The (110) surface of AuMgY₂ (No. 123) (7.8 Å film) was studied in r2SCAN+D3(BJ)-ATM, where its work function equals 3.61 eV.
Within GGA-PBEsol, a (100)-oriented slab of Au₂PbY₂ (about 8 Å thick, with Cu for the outermost Au) is found to have a mean distance to the nearest neighbour of 2.798 Å, a height between the outermost atoms of 6.094 Å and a distance from a replaced site to the nearest atom of the rest of the film of 2.654 Å.